Simulation summary

| formula | symmetry | case | theory | result |
|---|---|---|---|---|
| Cu6Zn2Ge | P-1 | (1-11) surface | GGA-PBEsol | work function Φ 4.8 eV |
| Y3AlSe6 | Cmc21 | - | r²SCAN | lattice thermal conductivity along the most conductive direction at 300 K (BTE, r2SCAN) 2.45 W m-1 K-1 |